Q: What does GFN1-xTB (tight binding) give for WMo3S3Se5 (P3m1) (+1.5% biaxial strain in the (0001) plane)?
A: The hole conductivity effective mass (directional harmonic mean) is 1.156 m₀, the strain-induced change in total energy is 4.499 meV per atom and the mean biaxial stress (tension positive) is 2.509 GPa.

Q: What does PBEsol give for calcite-type BO3Sc (applied [0001]–[1-100] shear of +3.6%) (remark: doubtful)?
A: The hole conductivity effective mass (directional harmonic mean) is 1.363 m₀.

Task: estimate the rev-vdW-DF2 result for ordered MoSe0.5Te1.5 (P-3m1, trigonal) (P-3m1 ordered phase, 20% dissimilar pairs) (remark: doubtful).
Answer: hole conductivity effective mass (directional harmonic mean) 1.545 m₀

Q: What does PBE+D3(BJ) give for AsScSe2Te (R3m, rhombohedral) (remark: doubtful: the gap is so narrow that the bands may be inverted)?
A: The hole conductivity effective mass (directional harmonic mean) is 0.128 m₀.

Task: estimate the r2SCAN result for Pb2ZrTiO6 (Fm-3m).
Answer: hole conductivity effective mass (directional harmonic mean) 0.477 m₀

Q: What does PBEsol give for Cu3SbS3 (R3c)?
A: The hole conductivity effective mass (directional harmonic mean) is 0.718 m₀.

Q: What does PBE give for ordered Ba0.5Sr0.5FCl (Imma, orthorhombic) (under uniaxial strain of +1% in the [010] direction, other dimensions fixed)?
A: The hole conductivity effective mass (directional harmonic mean) is 1.581 m₀, the strain-induced change in total energy is 0.275 meV per atom and the uniaxial normal stress (compression negative) is 0.670 GPa.

Q: What does PBE+D3(BJ) give for In3GaSe2S2 (P3m1) (-3% biaxial strain in the (0001) plane)?
A: The hole conductivity effective mass (directional harmonic mean) is 0.314 m₀, the strain-induced change in total energy is 14.79 meV per atom and the mean biaxial stress (tension positive) is -3.060 GPa.

Task: estimate the mBJ result for Sn4S2TeSe (Pm) (+2.4% biaxial strain in the (001) plane).
Answer: hole conductivity effective mass (directional harmonic mean) 0.612 m₀

Task: estimate the PBE result for ordered Ge1.5Si1.5N4 (Cc, monoclinic) (+1.5% equibiaxial strain in (001)) (remark: doubtful).
Answer: hole conductivity effective mass (directional harmonic mean) 1.439 m₀

Q: What does PBEsol give for Sn3N4 (P31c) (remark: doubtful)?
A: The hole conductivity effective mass (directional harmonic mean) is 1.469 m₀.

Q: What does PW91 give for W3MoO12 (I4mm) (-3% biaxial strain in the (001) plane) (remark: doubtful: the gap is so narrow that the bands may be inverted)?
A: The hole conductivity effective mass (directional harmonic mean) is 1.514 m₀.

Q: What does PW91 give for AgCl5Li4 (Immm, orthorhombic)?
A: The hole conductivity effective mass (directional harmonic mean) is 1.492 m₀.

Q: What does PBE give for CdH8Mg2Sr (P-3m1, trigonal) (remark: doubtful)?
A: The hole conductivity effective mass (directional harmonic mean) is 1.659 m₀.

Task: estimate the PBEsol result for AsB5Sb4 (R3m, rhombohedral).
Answer: hole conductivity effective mass (directional harmonic mean) 0.214 m₀

Q: What does PBE give for YBO3 (Pm-3m)?
A: The hole conductivity effective mass (directional harmonic mean) is 0.714 m₀.

Task: estimate the LDA result for GeSiO4 (C2) (+1.5% biaxial strain in the (001) plane) (remark: doubtful).
Answer: hole conductivity effective mass (directional harmonic mean) 3.140 m₀

Task: estimate the r2SCAN result for Al2BaMg3Nb2O12 (I4mm, tetragonal) (remark: doubtful).
Answer: hole conductivity effective mass (directional harmonic mean) 1.251 m₀

Task: estimate the r2SCAN result for perovskite F3NaZn (-3% equibiaxial strain in (001)) (remark: doubtful).
Answer: hole conductivity effective mass (directional harmonic mean) 1.777 m₀

Task: estimate the mBJ result for O4SnZr (C2, monoclinic) (lattice parameters set to GeSnO4 values) (remark: doubtful).
Answer: hole conductivity effective mass (directional harmonic mean) 4.103 m₀

Task: estimate the PBE result for ordered Cd0.75Zn0.25S0.5Se0.5 (Pm, monoclinic) (+2.4% equibiaxial strain in (001)).
Answer: hole conductivity effective mass (directional harmonic mean) 0.280 m₀

Task: estimate the r2SCAN result for GaAlN2 (P3m1) (-0.75% biaxial strain in the (11-20) plane).
Answer: hole conductivity effective mass (directional harmonic mean) 0.737 m₀, strain-induced change in total energy 1.765 meV per atom and mean biaxial stress (tension positive) -3.247 GPa

Q: What does GFN1-xTB (tight binding) give for AgCl2Cu (P3m1, trigonal) (+1.2% equibiaxial strain in (0001)) (remark: doubtful)?
A: The hole conductivity effective mass (directional harmonic mean) is 3.877 m₀.

Q: What does PBE give for ordered Sn0.5Ge0.5O2 (P-421m, tetragonal)?
A: The hole conductivity effective mass (directional harmonic mean) is 1.522 m₀.

Task: estimate the PBE+D3(BJ) result for AlO3Sc (R3m, rhombohedral).
Answer: hole conductivity effective mass (directional harmonic mean) 1.171 m₀

Q: What does GLLB-SC give for antifluorite Na2Se (+2% equibiaxial strain in (110)) (remark: doubtful)?
A: The hole conductivity effective mass (directional harmonic mean) is 1.150 m₀.

Task: estimate the PBEsol result for cubic perovskite CsCaBr3 (Pm-3m) (remark: doubtful).
Answer: hole conductivity effective mass (directional harmonic mean) 1.277 m₀

Q: What does PBE give for ordered PbS0.5Se0.5 (P21/m, monoclinic) ([001] axis strained uniaxially by -2.4%) (remark: doubtful: the gap is so narrow that the bands may be inverted)?
A: The hole conductivity effective mass (directional harmonic mean) is 0.137 m₀.

Q: What does rev-vdW-DF2 give for ordered ScIn0.5Ga0.5O3 (P-3m1, trigonal) (-1.6% equibiaxial strain in (0001))?
A: The hole conductivity effective mass (directional harmonic mean) is 0.779 m₀.

Task: estimate the PBE result for InGa2AlO6 (R3) (+1% biaxial strain in the (0001) plane) (remark: doubtful).
Answer: hole conductivity effective mass (directional harmonic mean) 1.566 m₀

Task: estimate the LDA result for Ga2Al3Sb5 (Imm2) (-1.5% biaxial strain in the (100) plane).
Answer: hole conductivity effective mass (directional harmonic mean) 0.125 m₀

Q: What does WC give for K3Cl2I (P-6m2)?
A: The hole conductivity effective mass (directional harmonic mean) is 0.940 m₀.